Simulation summary

amorphous Al2O3 on amorphous SiO2, O vacancy with added 2 H (charge 0; 2.2 Å into the amorphous Al2O3 from the interface; nearest its centre are H at 1.2 Å, Al at 1.7 Å and O at 1.8 Å) in a stack
functional: PBEsol on HSE06 geometries
remark: atoms' shifts narrowly missed their lab check; one small model of the interface
defect-induced initial-state Al 2p core-level shift for one atom 1.7 Å from the defect center: -0.19 eV
defect-induced initial-state O 1s core-level shift for one atom 1.8 Å from the defect center: 0.25 eV
defect-induced initial-state Al 2p core-level shift for one atom 2.1 Å from the defect center: 0.21 eV
defect-induced initial-state O 1s core-level shift for one atom 2.1 Å from the defect center: 0.34 eV
defect-induced initial-state O 1s core-level shift for one atom 2.5 Å from the defect center: 0.23 eV
defect-induced initial-state Al 2p core-level shift for one atom 2.6 Å from the defect center: 0.31 eV